First-principles data

Calculations on Pd on Al's site in α-Al2O3 (space group R-3c) (charge -1, spin 1, about C3 symmetry, nucleus: Al with 6 O at 1.89 to 1.95 Å, 2.68 Å from the atom with the most spin) with HSE06 yield an e²qQ/h of ²⁷Al of 2.10 MHz, a η of 0.00, a ∫(ρ↑ − ρ↓) dV over the atom's Voronoi cell of -0.003 electrons, a PAW-sphere s spin population of the atom of -0.001 electrons, a PAW-sphere p spin population of the atom of -0.001 electrons and an atomic d spin population ρ_d (PAW sphere) of -0.001 electrons.